DFT results

Q: What does transition-state theory on rev-vdW-DF2//r2SCAN+rVV10 give for the reaction Ru(tmm)(CO)3 → Ru(tmm)(CO)3* (between the inhibitors; Ru(tmm)(CO)3 = tricarbonyl(trimethylenemethane)ruthenium) at a full inhibitor layer of butylamine (bound by BuNH2 → C4H10N* + ½ H2; 2.5 per nm²) on clean Ru(0001) (1.57 nm² cell, gas at 10 Pa) (remark: not checked against measurements; from a constrained structure, not a true saddle; the inhibitors move aside, over an unknown barrier; the top may be a constrained point on the way into the layer; with estimated vibrations)?
A: The log10 of the forward rate constant from the adsorbed state (s⁻¹) at 250 °C is 2.0.

Task: estimate the transition-state theory on optB88-vdW//r2SCAN+rVV10 result for the reaction O-H* + MoOCl4 → O-MoOCl3* + HCl at a full inhibitor layer of trimethoxy(propyl)silane (bound by Si(nPr)(OMe)3 + H* → SiC5H13O2* + CH4O; 2.8 per nm²) on a-SiO₂ with an OH site density of 4.1 sites/nm² (1.45 nm² cell, gas at 10 Pa) (remark: not checked against measurements; one patch of a glass that a learned potential made; the slab has a lower form; with estimated vibrations).
Answer: log10 of the forward rate constant from the adsorbed state (s⁻¹) at 400 °C -9.7

Q: What does transition-state theory on optB88-vdW//r2SCAN+rVV10 give for the reaction [C5H14NSi]* + Ru(EtCp)2 → EtCp* + [C5H14NSi]Ru(EtCp)* (Ru(EtCp)2 = bis(ethylcyclopentadienyl)ruthenium) at a full inhibitor layer of (dimethylamino)trimethylsilane (bound by SiMe3(NMe2) → SiC5H14N* + ½ H2; 2.0 per nm²) on clean W(110) (1.48 nm² cell, gas at 10 Pa) (remark: not checked against measurements; from a constrained structure, not a true saddle; with estimated vibrations)?
A: The log10 of the forward rate constant from the adsorbed state (s⁻¹) at 250 °C is -35.1.

Q: What does transition-state theory on optB88-vdW//r2SCAN+rVV10 give for the reaction Ru(PhEt)(Et-chd) → Ru(PhEt)* + Et-chd (Ru(PhEt)(Et-chd) = (1-ethyl-1,4-cyclohexadiene)(ethylbenzene)ruthenium) at a full inhibitor layer of acetic acid (bound by AcOH + NH2* → C2H3O2* + NH3; 4.3 per nm²) on a-Si₃N₄ with 4.3 NH₂/nm² and 4.3 NH/nm² (1.16 nm² cell, gas at 10 Pa) (remark: not checked against measurements; crowded by its periodic images; from a constrained structure, not a true saddle; its edge-sharing tetrahedra may be unusually reactive; one patch of a glass that a learned potential made; the products lie above the transition state; the slab has a lower form; with estimated vibrations)?
A: The log10 of the forward rate constant from the adsorbed state (s⁻¹) at 250 °C is -10.5.

Task: estimate the transition-state theory on rev-vdW-DF2//r2SCAN+rVV10 result for the reaction Hthd → thd* + H* (by O-H scission; Hthd = 2,2,6,6-tetramethyl-3,5-heptanedione (enol)) on amorphous Al2O3 with 7.2 OH per nm² (2.22 nm² cell, gas at 10 Pa) (remark: this method missed its lab check on sticking probabilities; one patch of a glass that a learned potential made; the slab has a lower form; with estimated vibrations).
Answer: log10 of the forward rate constant from the adsorbed state (s⁻¹) at 250 °C 4.2

Q: What does transition-state theory on rev-vdW-DF2//r2SCAN+rVV10 give for the reaction Hf(NMe2)4 → HfC8H24N4(H)* (in which the surface's O-H bond parts, with what it took from the surface in brackets; Hf(NMe2)4 = tetrakis(dimethylamido)hafnium) at a full inhibitor layer of methoxytrimethylsilane (bound by SiMe3(OMe) + H* → SiC3H9* + CH4O; 2.5 per nm²), less one molecule per cell, on a-HfO₂ with an OH site density of 6.7 sites/nm² (1.19 nm² cell, gas at 10 Pa) (remark: not checked against measurements; from a constrained structure, not a true saddle; one patch of a glass that a learned potential made; with estimated vibrations)?
A: The log10 of the forward rate constant from the adsorbed state (s⁻¹) at 250 °C is 5.7.